According to r2SCAN, AgAl6Sn [P4/mmm] has a formation energy of 0.15 eV/atom.
According to SevenNet-l3i5 (machine-learned potential), In3GaAl2Sb6 [C222] has a formation energy of -0.13 eV/atom.
According to TM, CdMnSSe [Pmm2] (remark: doubtful: it includes the strain energy of another functional's geometry) has a formation energy of -0.51 eV/atom.
According to PET-MAD-S 1.6+D3(BJ) (machine-learned potential), SbN2F5 [Immm] has a formation energy of -1.80 eV/atom.
At the HSE06 level, TaSn4S10 [P-3m1] (remark: doubtful: it includes the strain energy of another functional's geometry) shows a formation energy of -0.50 eV/atom.
According to PET-OMAD-S (machine-learned potential), CuHg2InSe4 [Cm] has a formation energy of -0.29 eV/atom.
At the PET-OMat-S (machine-learned potential) level, Pt4AuCu5 [P4/mmm] shows a formation energy of -0.13 eV/atom.
At the HSE06 level, Co3Ga2SnGe [C2/c] (spins ferromagnetic) (remark: doubtful: it includes the strain energy of another functional's geometry) shows a formation energy of -0.03 eV/atom.
According to LDA, ZrO2 [P4_2/nmc] (remark: doubtful: it includes the strain energy of another functional's geometry) has a formation energy of -3.83 eV/atom. In experiments on ZrO2 (α, monoclinic, P21/c), the formation enthalpy is -263.04 kcal/mol (single crystal, 298.15 K).
At the r²SCAN+D3(BJ) level, W2ZrS2Se4 [P3m1] shows a formation energy of -0.87 eV/atom.
According to rev-vdW-DF2, PdSi [Pm-3m] has a formation energy of -0.25 eV/atom. Experimentally, PdSi (Pnma) has a formation enthalpy of -57.8 kJ/mol.
According to LDA, PbCdSe2 [C2/m] (remark: doubtful: it includes the strain energy of another functional's geometry) has a formation energy of -0.51 eV/atom.
According to PBEsol+D3(BJ), NaBa2O6Br [Fm-3m] has a formation energy of -1.60 eV/atom.
According to MACE-MPA-0 (machine-learned potential), ScTiSnN [P-6m2] has a formation energy of -1.22 eV/atom.
At the HSE06 level, Au2AlGaSe4 [I-4] shows a formation energy of -0.52 eV/atom.
According to GAM, M'-LuTaO4 [P2/c] (remark: doubtful: it relaxed to a cell whose proportions differ from the given one's by over 8%) has a formation energy of -2.81 eV/atom.
At the PBEsol level, CsRb3Ir2Sb4 [Amm2] shows a formation energy of -0.17 eV/atom.
At the r2SCAN level, La3ScBiSb3 [Amm2] shows a formation energy of -1.33 eV/atom.
At the PBEsol level, Ag2Ge3 [P6_3/mmc] shows a formation energy of 0.22 eV/atom.
According to MACE-MPA-0 (machine-learned potential), CsNa2AgO2 [I4/mmm] has a formation energy of -1.07 eV/atom.
According to PBEsol, Cd3Zn5S6Se2 [P3m1] has a formation energy of -0.68 eV/atom.
According to LDA, TiNi3SiGe [P-6m2] (remark: doubtful: it includes the strain energy of another functional's geometry) has a formation energy of -0.30 eV/atom.
According to MACE-MPA-0 (machine-learned potential), PtBi2SnO6 [R3] has a formation energy of -1.11 eV/atom.
At the r2SCAN level, GeZr6C6Sn [R3m] shows a formation energy of -0.21 eV/atom.
At the r²SCAN+D3(BJ)-ATM level, TiNb3Ga4 [Pmm2] (remark: doubtful: it includes the strain energy of another functional's geometry) shows a formation energy of -0.45 eV/atom.
According to LDA, Cu2ZnPbS2Se2 [Fmm2] has a formation energy of -0.31 eV/atom.
At the MACE-MPA-0 (machine-learned potential) level, Ti7FeN2 [Fm-3m] (remark: not the ground state) shows a formation energy of -0.74 eV/atom.
According to PET-OMat-S (machine-learned potential), Zr2VCo2Cu [P21/m] has a formation energy of -0.22 eV/atom.
At the PBEsol level, B4PAsSb2 [Amm2] shows a formation energy of 0.17 eV/atom.
At the vdW-DF-C09 level, Mg4Bi2O [I4/mmm] shows a formation energy of -1.00 eV/atom.
At the PET-OMat-S (machine-learned potential) level, Ru2PdNi3GeSi2 [Amm2] (ordered, space group Amm2, 33% unlike pairs) shows a formation energy of -0.44 eV/atom.
At the r²SCAN+rVV10 level, Co8Pt [I4/mmm] shows a formation energy of -0.04 eV/atom.